According to PBE, ScLiO<sub>2</sub> (I4<sub>1</sub>/amd) has a density of 3.36 g cm⁻³, an energy above the lowest-energy combination of other phases of -88 meV per atom and a cohesion energy of 5.99 eV atom⁻¹.

At the r2SCAN+rVV10 level, GaLuBr (P-3m1) shows a density of 7.35 g cm⁻³, an energy above the lowest-energy combination of other phases of 13 meV per atom, a cohesion energy of 4.32 eV atom⁻¹ and a density of states at the Fermi level of 0.12 per eV per atom.

According to r2SCAN, Zr6O (C2/m) has a density of 6.55 g cm⁻³, a cohesion energy of 6.09 eV atom⁻¹ and a density of states at the Fermi level of 0.977 per eV per atom.

According to r2SCAN+rVV10, ZnAc<sub>2</sub>Rb<sub>2</sub>Te<sub>5</sub> (Cmcm) has a density of 5.41 g cm⁻³, an energy above the lowest-energy combination of other phases of 33 meV per atom and a cohesion energy of 3.84 eV atom⁻¹.

According to r2SCAN+rVV10, KAu3Se2 (P-3m1) has a density of 8.10 g cm⁻³, an energy above the lowest-energy combination of other phases of 47 meV per atom and a cohesion energy of 3.37 eV atom⁻¹.

At the PBE level, Pt<sub>2</sub>YB<sub>2</sub> (C2/c) (ISPIN = 1) shows a density of 11.38 g cm⁻³, a cohesion energy of 6.31 eV atom⁻¹ and a density of states at the Fermi level of 0.44 per eV per atom.

According to r2SCAN+rVV10, In<sub>7</sub>NbS<sub>2</sub> (P-6m2) has a density of 6.72 g cm⁻³, a cohesion energy of 3.56 eV atom⁻¹ and a density of states at the Fermi level of 0.32 per eV per atom.

At the r2SCAN level, TiU<sub>2</sub>O<sub>6</sub> (P2/c) shows a density of 9.07 g cm⁻³ and an energy above the lowest-energy combination of other phases of 19 meV per atom.

According to r2SCAN, NaBr<sub>2</sub> (C2/m) has a density of 3.33 g cm⁻³, an energy above the lowest-energy combination of other phases of 24 meV per atom and a cohesion energy of 2.43 eV atom⁻¹.

According to r2SCAN, CuRhTeSe3 (P21) has a density of 7.32 g cm⁻³, an energy above the lowest-energy combination of other phases of 14 meV per atom, a cohesion energy of 3.52 eV atom⁻¹ and a density of states at the Fermi level of 0.26 per eV per atom.

At the r2SCAN level, BeLuGe (P6<sub>3</sub>/mmc) shows a density of 8.47 g cm⁻³, a cohesion energy of 4.68 eV atom⁻¹ and a density of states at the Fermi level of 0.35 per eV per atom.

According to r2SCAN, Ru<sub>2</sub>LiNa<sub>2</sub>P<sub>2</sub> (I4/mmm) has a density of 3.94 g cm⁻³, a cohesion energy of 3.83 eV atom⁻¹ and a density of states at the Fermi level of 0.57 per eV per atom.

At the r2SCAN level, RhCd2 (P4/mmm) shows a density of 8.76 g cm⁻³, an energy above the lowest-energy combination of other phases of -66 meV per atom, a cohesion energy of 2.72 eV atom⁻¹ and a density of states at the Fermi level of 0.30 per eV per atom.

At the r2SCAN+U level, O1-NiO2 (P-3m1) shows a density of 4.89 g cm⁻³.

Experimentally, ErCl3 (C2/m) has a density of 3.77 g/cm³. According to r2SCAN, ErCl3 (P63/m) has a density of 4.47 g cm⁻³ and an energy above the lowest-energy combination of other phases of 46 meV per atom.

At the r2SCAN level, Rh<sub>3</sub>Ru<sub>3</sub>Ca<sub>2</sub>B<sub>4</sub> (P6/mmm) shows a density of 7.79 g cm⁻³, an energy above the lowest-energy combination of other phases of 24 meV per atom, a cohesion energy of 5.83 eV atom⁻¹ and a density of states at the Fermi level of 0.54 per eV per atom.